Computed values

splitting of adsorbed cyclo[CH(SiH)CHCHCHCH] into adsorbed Cp and adsorbed SiH on the Si-terminated (111) facet of NiSi2 was studied in RPBE//rev-vdW-DF2, where its activation barrier from the adsorbed reactant equals 0.34 eV.
the reaction Ni(iPr-dad)2(g) + SiH3CH3(g) → NiSi(s) + 11/3 CH3CCH(g) + 2 CH3CN(g) + 2 HCN(g) + 23/3 H2(g) (iPr-dad: 1,4-diisopropyl-1,4-diazabutadiene) was studied in ωB97M(2) with measured sublimation enthalpies and rev-vdW-DF2's formation energy of the solid (remark: the same calculation in ωB97M-V missed its lab check), where its reaction enthalpy at 298 K equals 11.11 eV.